monoclinic C₁₅H₁₆BrNO₄ [P2₁] by r2SCAN+rVV10 -> E(VB) − E(VB−1) 0.00 eV
trigonal RbPbTbBr₆ [P3̄1c] by r2SCAN+rVV10 -> E(VB) − E(VB−1) 0.00 eV
monoclinic Ra₂P₂S₆ [P2₁/c] by r2SCAN+rVV10 -> E(VB) − E(VB−1) 0.00 eV
orthorhombic YNbON₂ [Pmc2₁] by r2SCAN -> E(VB) − E(VB−1) 0.00 eV
orthorhombic ordered CsBr₀.₂₅Cl₀.₇₅ [Cmmm] by r2SCAN+rVV10 -> E(VB) − E(VB−1) 0.00 eV
orthorhombic Cs₃BiO₄ [Imm2] by r2SCAN+rVV10 -> E(VB) − E(VB−1) 0.00 eV
orthorhombic disulphur dichloride [Fdd2] by r2SCAN+rVV10 -> E(VB) − E(VB−1) 0.00 eV
monoclinic C₁₃H₁₃NOS [P2₁] by r2SCAN+rVV10 -> E(VB) − E(VB−1) 0.06 eV